Computed values

β-Si3N4(0001) with 6.0 NH2 and 6.0 NH per nm², cell's unreacted N-H bonds (19, held in place) around the step N-H* + Hf(MeCp)2Me(OMe) → N-Hf(MeCp)2(OMe)* + CH4, 1.5 nm² cell
functional: PBEsol Born charges
remark: not checked against measurements; the product may have lower forms; rough, from few k-points
total IR intensity of their stretching modes after the reaction step (electric field normal to the surface): 212 km/mol